{"formula": "rhombohedral GeTe", "case": "Sb dopant on a Ge site, best-case growth conditions for incorporation, μ_Sb = -0.28 eV and μ_Ge = 0 eV with the elemental standard states as zero", "xc": "r²SCAN+rVV10 with HSE06 band edges + a hydrogenic model with r²SCAN's band mass", "remark": "not checked against measurements", "E_f(q = 0, EF = E_VBM) [eV]": 1.01}
{"formula": "(110) face of silicon in which every outermost atom carries one hydrogen atom", "case": "reaction Si-H* + SiH3Cl → Si-Cl* + SiH4, 1.25 nm² supercell, gas pressure 10 Pa", "xc": "transition-state theory on rev-vdW-DF2//r²SCAN+rVV10", "remark": "this method missed its lab check on sticking probabilities", "Ea(from adsorbed state, 250 °C) in the Arrhenius rate law [eV]": 1.72, "log10 of the rate constant from the adsorbed state in s⁻¹ at 250 °C": -5.2, "log10(k_−1/s⁻¹) for the reverse step at 250 °C": -6.6, "log10 of the fraction of impinging molecules that react at 250 °C": -18.9}
{"formula": "clean ruthenium (0001) surface", "case": "TiCl4 adsorbed on a full inhibitor layer of aniline (bound by aniline → C6H6N* + ½ H2; 1.9 per nm²), A = 1.57 nm² per cell", "xc": "r²SCAN+rVV10", "d_min(Cl_molecule–Ru_surface) [Å]": 2.47, "d_min(Ti_molecule–Ru_surface) [Å]": 2.32, "vertical distance of the precursor's Ti above the undisturbed layer's highest heavy atom [Å]": 0.0, "net QTAIM (Bader) charge of the adsorbed species [e]": -0.74}
{"formula": "Ga0.75Sc0.25N in the wurtzite structure with 4.17% of its cations and 4.17% of its nitrogen atoms removed to form compensating vacancies", "case": "stress-free, Ga34Sc12N46 SQS supercell, one configuration", "xc": "r²SCAN+rVV10", "average effective coordination number of Ga": 3.9, "mean bond length of gallium atoms [Å]": 1.946, "average effective coordination number of Sc": 3.9, "mean bond length of scandium atoms [Å]": 2.094, "average effective coordination number of N": 3.8, "mean bond length of nitrogen atoms [Å]": 1.973}
{"formula": "adsorbate-free GaN(10-10)", "case": "neutral Y atom on Ga's site, A = 1.32 nm² per surface cell", "xc": "HSE06-D3(BJ)//r²SCAN+rVV10", "remark": "r2SCAN+rVV10 missed its lab check", "segregation energy from the sixth atomic layer to the top atomic layer, negative if favourable [eV]": -1.42, "energy change on moving the atom from the sixth layer to the second layer [eV]": -0.20, "energy change on moving the atom from the sixth layer to the third layer [eV]": -0.24, "fourth-layer segregation energy, referenced to the sixth layer, negative if favourable [eV]": -0.03}
{"formula": "bare Ir(111)", "case": "C atom (in CH2; bonded to 2 H, and to 2 Ir of the surface) of the adsorbed product of the step Me* → CH2* + H* (earlier: Me is adsorbed alone), coverage 0.98 per nm²", "xc": "r²SCAN ΔSCF on r²SCAN+rVV10 geometries", "remark": "the product may have lower forms", "C 1s XPS peak position on a Fermi-referenced binding-energy scale calibrated with one measured line [eV]": 283.02}
{"formula": "the gas-phase dissociative electron attachment e⁻ + C2H5 → CH3 + CH2⁻", "case": "parent molecule: ethyl radical", "xc": "PBE0-D3(BJ)//ωB97X-D3(BJ)", "remark": "not checked against measurements", "thermochemical threshold at 0 K [eV]": 3.71}
{"formula": "clean α-Al2O3(0001)", "case": "surface Al atom (bonded to 6 O; 1.0 Å below the surface's top heavy atom; one of 7 alike)", "xc": "PBEsol ΔSCF on r²SCAN+rVV10 geometries", "remark": "its calibration, in a metal, may not carry over", "Al 2p3/2 binding energy (referenced to the vacuum level, calibrated to one measured line) [eV]": 78.01}
{"formula": "alpha-GaN", "case": "Si dopant on a N site, total magnetization (μB): 0 for q = +3, 1 for q = +2", "xc": "DD-r²SCAN + one-dimensional multiphonon theory with HSE06 coupling", "remark": "it has rearranged away from the named sites; one charge is never the lowest (negative U); the same atoms are lower as another defect; the repulsion is overstated; such values missed their lab check badly, and real capture can be far faster", "direct nonradiative multiphonon hole capture cross section at room temperature, initial charge state +2 [cm²]": 9.1e-24}
{"formula": "an isolated pair of neutral Ar and Sr atoms", "case": "lowest electronic state found, relative to the separate atoms", "xc": "scalar-relativistic Hartree-Fock", "remark": "not checked against measurements", "V(r = 0.25 Å) [eV]": 7550.5, "V(r = 0.3 Å) [eV]": 4943.5, "V(r = 0.35 Å) [eV]": 3436.8, "V(r = 0.4 Å) [eV]": 2482.7, "V(r = 0.45 Å) [eV]": 1771.7, "V(r = 0.5 Å) [eV]": 1291.4}
{"formula": "zinc-blende BN", "case": "boron vacancies, defects of charge -3 at 1 × 10²⁰ cm⁻³, no scattering by free electrons or holes", "xc": "r²SCAN + T-matrix and Boltzmann transport", "remark": "this method missed its lab check on dopants that give free carriers; the defect's scattering is probably a little low; a lower structure may have been missed; this charge state may not be the stable one", "lattice thermal conductivity at room temperature with a boundary scattering length of 20 nm [W m⁻¹ K⁻¹]": 53.8, "lattice thermal conductivity at room temperature with a boundary scattering length of 100 nm [W m⁻¹ K⁻¹]": 131, "lattice thermal conductivity at room temperature with a boundary scattering length of 1000 nm [W m⁻¹ K⁻¹]": 265}
{"formula": "atomic Cl adsorbed on Si-terminated MnP-type RhSi(011) (axes b < a < c)", "xc": "rev-vdW-DF2", "remark": "this method missed its lab check on binding energies", "adsorption Gibbs free energy ΔG_ads(T, p) at T = 200 °C and p = 10 Pa, harmonic approximation [eV]": -2.65, "adsorption Gibbs free energy ΔG_ads(T, p) at T = 300 °C and p = 10 Pa, harmonic approximation [eV]": -2.45, "adsorption Gibbs free energy ΔG_ads(T, p) at T = 400 °C and p = 10 Pa, harmonic approximation [eV]": -2.25}
{"formula": "Mn 5-atom cluster supported on TiN(111) with a complete NH layer occupying the next layer of N sites", "case": "lowest-energy structure lying parallel to the surface", "xc": "r²SCAN+rVV10", "remark": "an idealized termination", "smallest Mn-Mn separation within the cluster [Å]": 2.90, "minimum distance to surface N atoms [Å]": 2.11, "overall charge state of the cluster from Bader charge analysis [e]": 3.74, "sum of the Hirshfeld spin moments of the cluster atoms [Bohr magnetons]": 5.1, "adhesion energy relative to the free cluster frozen in its supported geometry (positive = bound) [eV]": 8.79}
{"formula": "Si–H oxidation in Si(GeH3)(SiH3)(OH)–H (SiGe cluster model) by H2O2(aq)", "case": "multistep oxidation in 1 M etchant with 3 extra explicit solvent waters", "xc": "ωB97M-V/SMD//B3LYP-D4", "remark": "this method missed its lab check", "relative Gibbs energy of the pre-reactive complex (25 °C, separated reactants as zero) [kJ/mol]": 22.3, "G_rel of the intermediate (adduct, 25 °C, separated reactants as reference) [kJ/mol]": 76.8, "TS2 free energy relative to the sum of the isolated reactants (H-O forms as Si-H and O-O break with H transfer, T = 25 °C) [kJ/mol]": 126.7, "Gibbs energy ΔG of the post-reactive complex relative to the reactants at infinite separation (25 °C) [kJ/mol]": -420.4}
{"formula": "HF/AlN(10-10)-(NH2,H) with one NH2 on every top Al and one H on every top N", "case": "coverage 1.08 per nm², reacted: split into F (unbound) and H (on N), 1 F-H bond opened", "xc": "r²SCAN+rVV10", "shortest H_ads–N_surf bond distance [Å]": 1.08, "shortest N-H···F hydrogen bond length, from surface H to acceptor F [Å]": 1.46}
{"formula": "the gas-phase reaction ZnCl2(AsH3) → ZnCl2 + AsH3", "xc": "PBE0-D3(BJ)", "remark": "not checked against measurements", "bond dissociation enthalpy, ΔH_298 [kJ/mol]": 32.3, "molar reaction entropy Δ_rS_m at 298 K and 1 bar [J/(mol K)]": 97}
{"formula": "Al in place of Zr paired with a vacancy of O at the 180° domain wall on (010) in polar orthorhombic (Pca21) ZrO2", "case": "with the tetragonal pattern kept and the polar layers in register, charge +1, defect at (0, 0, 0) and (-0.25, -0.25, 0.25) of the non-polar parent's cell, 3-fold O site, one defect per 54 Å² of wall, wall moving with oxygen staying in its cation tetrahedron", "xc": "r²SCAN on r²SCAN+rVV10 geometries", "remark": "not checked against measurements; the wall slides freely from some places; uncorrected for its images' field, which can attract the wall", "overall energy barrier for the domain wall to pass the defect, easier direction [eV]": 1.052, "ΔE_barrier for the DW to pass the defect, overall, harder direction [eV]": 1.203}
{"formula": "ScCl3* + H* → ScCl2* + HCl* on Al3Sc(111) (Al/Sc termination)", "xc": "harmonic transition-state theory on optB88-vdW//rev-vdW-DF2", "remark": "the same calculation in rev-vdW-DF2 missed its lab check on barriers; no saddle, and the path may rise further", "log10(kf/s⁻¹) at 200 °C, per site at unit coverages": -12.6, "log10(kf/s⁻¹) at 300 °C, per site at unit coverages": -7.8, "log10(kf/s⁻¹) at 400 °C, per site at unit coverages": -4.4, "lg(k_rev/s⁻¹) at 300 °C, site-normalised, unit coverages": 12.8}
{"formula": "gaseous ZnHEt⁺", "case": "doublet, cation of: ethylhydridozinc", "xc": "ωB97X-D3(BJ)", "Zn–H distance (center to ligand) [Å]": 1.526, "Zn–C distance (center to ligand) [Å]": 2.163, "angle subtended at Zn by C and H [deg]": 179}
{"formula": "gas-phase reaction Al(iPr-amd)(CH3)2 → Al(iPr-amd) + C2H6", "case": "iPr-amd: N,N'-diisopropylacetamidinate", "xc": "ωB97M(2)//PBE0-D3(BJ)", "remark": "not checked against measurements", "298 K enthalpy of reaction [kJ/mol]": 185.1}
{"formula": "WOI3 adsorbed on Si-terminated tetragonal WSi2(112)", "xc": "r²SCAN+rVV10//rev-vdW-DF2", "remark": "the same calculation in rev-vdW-DF2 missed its lab check; the surface itself rearranges; some starts fell apart, so it may be short-lived", "adsorption energy (negative values indicate binding) [eV]": -4.09, "E_f (vs. W(s), HI(g), H2O(g), H2(g)) [eV]": -4.52}
{"formula": "gas-phase abstraction Cu(iPr-amd) + OH → Cu(CH3CH(CH2)NC(CH3)NCH(CH3)CH3) + H2O", "case": "iPr-amd: N,N'-diisopropylacetamidinate", "xc": "transition-state theory with Eckart tunneling on PBE0-D3(BJ)//ωB97X-D3(BJ)", "remark": "not checked against measurements; in ωB97M-V at 300 °C it's limited by collisions, so only an upper bound; overstated, as the saddle lies below the reactants; the pair may be trapped as a complex", "log10 rate constant (cm3 molecule-1 s-1, 100 °C, high-P limit)": -9.3, "log10 rate constant (cm3 molecule-1 s-1, 200 °C, high-P limit)": -9.2, "log10 rate constant (cm3 molecule-1 s-1, 300 °C, high-P limit)": -9.2, "log10 rate constant (cm3 molecule-1 s-1, 400 °C, high-P limit)": -9.1}
{"formula": "thermal ALD, film: Mo3Si, starting surface: Mo3Si(110), Si-terminated, pulse sequence: MoF6, Si3H8", "case": "doses: 10 Pa for 2 s then 100 Pa for 10 s, with 5 s purges", "xc": "a mean-field microkinetic model on r²SCAN+rVV10//rev-vdW-DF2 (worse than guessing on published processes)", "remark": "this model missed its lab check; some by-products' volatility is assumed; saturation is unsure, as dense layers rebuild the surface; self-limited growth, off the film's composition; the amount may depend on the film's assumed reach", "net growth per cycle (GPC) of Mo at 200 °C [atoms/nm²]": 15, "net growth per cycle (GPC) of Si at 200 °C [atoms/nm²]": 30, "net growth per cycle (GPC) of Mo at 300 °C [atoms/nm²]": 13, "net growth per cycle (GPC) of Si at 300 °C [atoms/nm²]": 25, "net growth per cycle (GPC) of Mo at 400 °C [atoms/nm²]": 16, "net growth per cycle (GPC) of Si at 400 °C [atoms/nm²]": 32}
{"formula": "N dangling bond (backed by three Ga) near the interface of Si3N4 on the polar faces of GaN", "case": "0.8 Å into the GaN from interface 2, the N face, (000-1), of GaN against Si3N4, total charge +1, reaction: N-H + H on an anion → bare N + H2", "xc": "r2SCAN", "remark": "one path at one site in one model; more than one step, with one saddle converged; only H's modes are counted; not checked against measurements", "ZPE correction to the forward barrier (H) [eV]": -0.280, "ZPE correction to the forward barrier (D) [eV]": -0.198, "ΔZPE of the reverse barrier with hydrogen [eV]": -0.024, "zero-point contribution to the barrier of the back reaction with deuterium [eV]": -0.017, "ZPE(final state) − ZPE(initial state), H isotope [eV]": -0.256, "zero-point energy contribution to ΔE of reaction, with deuterium [eV]": -0.181}